Calculated properties

rev-vdW-DF2 run on OH-terminated α-cristobalite SiO2(101) with 4.9 single Si-OH groups per nm², band of the bend of OH bonded to Si (mixed with the Si-O stretch of OH bonded to Si; the lower in wavenumber of 2 such; one mode per cell) at the reacting site after the step O-Hf(C5H5)(OH)2* + H2O → O-Hf(OH)3* + CpH (earlier: HfCp(NMe2)3 binds at O-H and loses NMe2 as HNMe2, then H2O replaces the grafted group's NMe2 with OH, releasing HNMe2 (twice)), 1.6 nm² cell (remark: such values missed their lab check in r2SCAN+rVV10; the product may have lower forms) finished: harmonic wavenumber = 974 cm-1